Within PBEsol ΔSCF on r2SCAN+rVV10 geometries, a Mg atom (bonded to 4 C, and to 4 Cu of the surface) of intact adsorbed MgCp2 on bare Cu(111) (coverage 1.14 per nm²) (remark: not checked against measurements; partly dissociated, with a bond stretched by over 18%; at best metastable, as a reacted form is lower) is found to have a core-level Mg 2p3/2 binding-energy shift (relative to Mg bonded to 10 C in gaseous MgCp2, after adding the adsorbate-free surface's work function) of -1.69 eV.
The reaction H2O(g) → OH* + H* (dissociative adsorption; OH goes to the Si atom and H to the Ge atom) at neighbouring atoms of two dimers in one row (bare Si and bare Ge) on 2×1-reconstructed clean Si(001) (2.36 nm² cell) was studied in RPBE//r2SCAN+rVV10 (remark: r2SCAN+rVV10 missed its lab check on barriers; the path was followed in a higher electronic state), where its transition-state energy (relative to the separated reactants) equals 0.13 eV and its reverse barrier equals 1.42 eV.